When the Ca$_2$NiC$_2$(010) surface in P-3m1 (4.4 Å thick film) is calculated with PET-OMat-S (machine-learned potential) (remark: doubtful), the surface energy is 0.38 J/m².
We ran HSE03 on the CsCl$_2$(010) surface in C2/m (4.7 Å thick film) (remark: doubtful: it includes the strain energy of another functional's geometry) and found that its surface energy is 0.18 J/m².
We ran SevenNet-0 (machine-learned potential) on the Y$_2$CoSi$_2$(010) surface in C2/m (8.2 Å thick film) and found that its surface energy is 1.39 J/m².
We ran PET-OMAD-S (machine-learned potential) on the orthorhombic lead(II) chloride(001) surface (19.9 Å thick film) and found that its surface energy is 0.30 J/m².
We ran MACE-MPA-0 (machine-learned potential) on the YAlSi$_2$(10-11) surface in P-3m1 (16.9 Å thick film) and found that its surface energy is 1.36 J/m².
When the UCoAs$_2$(100) surface in P4/nmm (3.9 Å thick film) is calculated with r2SCAN meta-GGA (remark: doubtful: it includes the strain energy of another functional's geometry), the surface energy is 1.14 J/m².
We ran r2SCAN meta-GGA on the (001) surface of U2RhC2 in I4/mmm (6.2 Å film) (remark: doubtful: the cell isn't fully relaxed) and found that its surface energy is 2.06 J/m².
We ran PET-OMat-S (machine-learned potential) on the (010) surface of Co4PdNi in Amm2 (3.8 Å film) and found that its surface energy is 2.20 J/m².
When the Pt$_3$Au$_2$Cu$_4$(001) surface in C2/m (15.6 Å thick film) is calculated with HSE06 hybrid DFT (remark: doubtful: it includes the strain energy of another functional's geometry), the surface energy is 1.95 J/m².
When the La$_5$PtZn$_4$(110) surface in P4/mmm (5.2 Å thick film) is calculated with HSE03 (remark: doubtful: it includes the strain energy of another functional's geometry), the surface energy is 0.84 J/m².
When the Cd$_4$S$_3$Se(010) surface in Pmn2$_1$ (14.4 Å thick film) is calculated with r2SCAN meta-GGA, the surface energy is 0.39 J/m².
We ran r2SCAN meta-GGA on the (0001) surface of MnIr2Al4 in R-3m (20.1 Å film) and found that its surface energy is 1.79 J/m².
We ran PET-OMat-S (machine-learned potential) on the Y$_3$Al(111) surface in Pm-3m (8.2 Å thick film) and found that its surface energy is 0.94 J/m².
When the (110) surface of Heusler HfPd2Al in Fm-3m (6.7 Å film) is calculated with PET-OMAD-S (machine-learned potential), the surface energy is 1.51 J/m².
When the (100) facet of triiron aluminide (Fe$_3$Al) in I4/mmm (10.0 Å thick film) is calculated with SevenNet-0 (machine-learned potential), the surface energy is 1.80 J/m².
When the (100) surface of Ru3Rh in Imm2 (8.1 Å film) is calculated with r2SCAN meta-GGA, the surface energy is 3.43 J/m².